Calculated properties

Calculations on CSi₂Sn [Fmm2] (+3.6% biaxial strain in the (001) plane, other dimensions held) with MS1 yield an E(ε) − E(0) of 34.17 meV atom⁻¹ and a direction-averaged in-plane stress σ_ip (positive for tension) of 7.790 GPa.
Calculations on ferroelectric LiO₃Ta [R3c] (+1.5% biaxial strain in the (0001) plane) with PET-OMat-S+D3(BJ) (machine-learned potential) yield an E(ε) − E(0) of 3.373 meV atom⁻¹ and a direction-averaged in-plane stress σ_ip (positive for tension) of 3.333 GPa.
With PET-MAD-S 1.6 (machine-learned potential), we obtain for Zn2HgSe2Te [Cm] (+2.25% shear strain between [100] and [010]) an E(ε) − E(0) of 0.983 meV atom⁻¹ and a stress in shear of 0.511 GPa.
With PBEsol, we obtain for AlB₄N₅ [Imm2] (-1% biaxial strain in the (001) plane) an E(ε) − E(0) of 2.992 meV atom⁻¹ and a direction-averaged in-plane stress σ_ip (positive for tension) of -6.956 GPa.
Calculations on AlCsH₆NaRb [F4̄3m] (-0.5% biaxial strain in the (001) plane) with AM05 yield an E(ε) − E(0) of 0.108 meV atom⁻¹ and a direction-averaged in-plane stress σ_ip (positive for tension) of -0.226 GPa.
Calculations on In4GaP3As2 [R3m] (+3% uniaxial strain along [11-20]) with GFN1-xTB (tight binding) yield an E(ε) − E(0) of 4.055 meV atom⁻¹ and a uniaxial tensile stress (negative in compression) of 1.726 GPa.
With PBEsol, we obtain for AlAs₂In₃P₂ [P3m1] (-1.5% uniaxial strain along [1-100]) an E(ε) − E(0) of 1.517 meV atom⁻¹ and a uniaxial tensile stress (negative in compression) of -1.267 GPa.
With PET-OMat-S (machine-learned potential), we obtain for GeSn [R3̄m] (-2% biaxial strain in the (0001) plane) an E(ε) − E(0) of 6.328 meV atom⁻¹ and a direction-averaged in-plane stress σ_ip (positive for tension) of -1.637 GPa.
With r²SCAN, we obtain for Cu₂In₂S₃Te [C2] (+3.6% shear strain between [100] and [010]) an E(ε) − E(0) of 3.359 meV atom⁻¹ and a stress in shear of 1.284 GPa.
Calculations on CsH₂NaPd [I4mm] (-0.75% biaxial strain in the (001) plane) with r²SCAN yield an E(ε) − E(0) of 0.307 meV atom⁻¹ and a direction-averaged in-plane stress σ_ip (positive for tension) of -0.294 GPa.
With MACE-MPA-0+D3(BJ) (machine-learned potential), we obtain for GeMgO₃ ilmenite (+3% biaxial strain in the (10-10) plane, other dimensions held) an E(ε) − E(0) of 20.39 meV atom⁻¹ and a direction-averaged in-plane stress σ_ip (positive for tension) of 10.26 GPa.
With PET-OMat-S (machine-learned potential), we obtain for Ga2NP [P3m1] (+1.2% biaxial strain in the (10-10) plane) an E(ε) − E(0) of 3.091 meV atom⁻¹ and a direction-averaged in-plane stress σ_ip (positive for tension) of 2.496 GPa.
Calculations on Mg2Pd3Sb [P-3m1] (+2.4% biaxial strain in the (0001) plane, other dimensions held) with PET-MAD-S 1.6 (machine-learned potential) yield an E(ε) − E(0) of 12.62 meV atom⁻¹ and a direction-averaged in-plane stress σ_ip (positive for tension) of 4.771 GPa.
Calculations on spinel Ge₃N₄ (-2% uniaxial strain along [001]) with PBEsol yield an E(ε) − E(0) of 3.557 meV atom⁻¹ and a uniaxial tensile stress (negative in compression) of -5.678 GPa.
Calculations on CaO₃Sr₂ [P3̄m1] (+0.5% biaxial strain in the (0001) plane) with r²SCAN yield an E(ε) − E(0) of 0.404 meV atom⁻¹ and a direction-averaged in-plane stress σ_ip (positive for tension) of 0.992 GPa.
With r²SCAN+D3(BJ), we obtain for GaInS₂ [R3m] (-1% uniaxial strain along [0001]) an E(ε) − E(0) of 0.253 meV atom⁻¹ and a uniaxial tensile stress (negative in compression) of -0.345 GPa.